First-principles data

DFT-r2SCAN run on N on O's site near the interface of amorphous HfO2 on amorphous InGa3Zn2O8, 6.4 Å into the amorphous InGa3Zn2O8 from interface 1, at a site bonded to 2 Ga + 1 In (remark: one site in one model; the glass itself may hold the carrier; the same calculation in HSE06 missed its lab check) finished: +1/0 CTL referenced to the VBM of amorphous InGa3Zn2O8 = 0.55 eV, 0/-1 CTL referenced to the VBM of amorphous InGa3Zn2O8 = 0.98 eV